First-principles data

DFT-HSE06 gives Zn substituting for Cu (next to 7 La and 2 Ru) in La4RuCu3 (space group Pmm2) (1 in 12) a substitutional energy of -0.27 eV. r2SCAN+SOC predicts that CuPt2(001) (space group I4/mmm) (thickness t = 11.2 Å) has an E_surf of 2.04 J/m2. DFT-r2SCAN gives an atomically thin sheet of ordered In0.5Al0.125Ga0.375S0.75Se0.25 a calculated band-gap energy of 2.38 eV. DFT-HSE06 gives BiCaCu(10-10) (space group P63mc) (thickness t = 4.0 Å) a calculated minimum direct band gap of 0.700 eV. DFT-HSE06 predicts that ordered In0.25Ga0.75P0.75As0.25 (space group Amm2) has a calculated widest band gap in the vicinity of the Fermi level of 1.719 eV and a calculated occupied-unoccupied gap of 1.719 eV. DFT-HSE06 predicts that Ag3Al5GaLa3Pd3 (space group Cm) (near configuration) has a density of electronic states g(E) within roughly 0.4 eV on either side of the Fermi level of 0.531 states/eV per atom. MACE-MPA-0+D3(BJ) (machine-learned potential) gives In substituting for Cd (site 1 of 2) in MgCd2Zn3O6 (space group Pm) (1 in 4) a substitutional energy of -0.84 eV. rev-vdW-DF2 gives Br4Cl2Rb2Te(101) (space group I4/m) (thickness t = 6.1 Å) a calculated band-gap energy of 2.46 eV.